Computed values

[SevenNet-0 (machine-learned potential)] CuInGa3 (P21/m), (100) surface, 11.9 Å film: surface energy = 0.41 J/m2
[rev-vdW-DF2] monoclinic Pb3Zn2S5 (C2/m), (010)-oriented surface, film 8.2 angstroms in thickness (remark: doubtful: it includes the strain energy of another functional's geometry): surface energy = 0.31 J/m2
[PET-OMat-S (machine-learned potential)] Y2ZrIr3 (P63/mmc), (10-10) surface, 4.9 Å film: surface energy = 1.58 J/m2
[r2SCAN] tetragonal Nb4Mo (I4/m), (100)-oriented surface, film 10.9 angstroms in thickness: surface energy = 2.71 J/m2
[PBEsol] orthorhombic ordered Cd0.5Zn0.5O (Pna2_1), (100)-oriented surface, film 5.9 angstroms in thickness: surface energy = 0.80 J/m2
[HSE06] hexagonal HfRhGe (P-62m), (10-10)-oriented surface, film 5.7 angstroms in thickness (remark: doubtful: it includes the strain energy of another functional's geometry): surface energy = 2.50 J/m2
[PET-OMat-S (machine-learned potential)] rhombohedral ordered Cd0.25Zn0.75Te (R3m), (11-20)-oriented surface, film 10.9 angstroms in thickness: surface energy = 0.20 J/m2
[r2SCAN] UAsS (I4/mmm), (100) surface, 7.6 Å film (remark: doubtful): surface energy = 0.93 J/m2
[r2SCAN] tetragonal MgZrN2 (I4_1/amd), (110)-oriented surface, film 11.0 angstroms in thickness: surface energy = 2.77 J/m2
[SevenNet-0+D3(BJ) (machine-learned potential)] orthorhombic Ba2Si (Pnma), (010)-oriented surface, film 5.3 angstroms in thickness: surface energy = 0.28 J/m2
[r2SCAN] hexagonal Au2Ga2Sn (P6_3/mmc), (0001)-oriented surface, film 19.1 angstroms in thickness: surface energy = 0.80 J/m2
[SevenNet-0 (machine-learned potential)] SrMoF6 (I4/m), (110) surface, 13.0 Å film: surface energy = 0.29 J/m2
[WC] monoclinic Ba2CaTaO6 (C2/m), (010)-oriented surface, film 11.9 angstroms in thickness (remark: doubtful: it includes the strain energy of another functional's geometry): surface energy = 1.03 J/m2
[PBEsol] K2MnI5 (I4mm), (100) surface, 8.3 Å film: surface energy = 0.08 J/m2
[vdW-DF-C09] orthorhombic SrCaHgP2 (Cmc2_1), (010)-oriented surface, film 8.3 angstroms in thickness (remark: doubtful: it includes the strain energy of another functional's geometry): surface energy = 1.04 J/m2
[LDA] monoclinic Y2Hf2N3 (C2/m), (001)-oriented surface, film 16.4 angstroms in thickness (remark: doubtful: it includes the strain energy of another functional's geometry): surface energy = 2.14 J/m2
[r2SCAN] monoclinic ZrTi5C6 (C2/m), (010)-oriented surface, film 4.6 angstroms in thickness: surface energy = 3.94 J/m2
[r2SCAN] Li2BrI (I-42d), (110) surface, 6.4 Å film: surface energy = 0.18 J/m2
[LDA] tetragonal Mg2Pd (I4/mcm), (100)-oriented surface, film 12.6 angstroms in thickness (remark: doubtful: it includes the strain energy of another functional's geometry): surface energy = 1.38 J/m2
[BEEF-vdW] orthorhombic CaNiGa4 (Pmma), (001)-oriented surface, film 20.5 angstroms in thickness (remark: doubtful: it includes the strain energy of another functional's geometry): surface energy = 0.59 J/m2
[r2SCAN+rVV10] ScTi2Co3 (P4/mmm), (101) surface, 11.3 Å film (remark: doubtful: it includes the strain energy of another functional's geometry): surface energy = 2.72 J/m2
[r2SCAN+SOC] hexagonal ZrCu3 (P6_3/mmc), (0001)-oriented surface, film 8.4 angstroms in thickness: surface energy = 1.86 J/m2
[OFR2] orthorhombic LaYCo2 (Amm2), (010)-oriented surface, film 10.0 angstroms in thickness (remark: doubtful: it includes the strain energy of another functional's geometry): surface energy = 1.35 J/m2
[HISS] orthorhombic LaYIrGa (Amm2), (010)-oriented surface, film 8.3 angstroms in thickness (remark: doubtful: it includes the strain energy of another functional's geometry): surface energy = 0.92 J/m2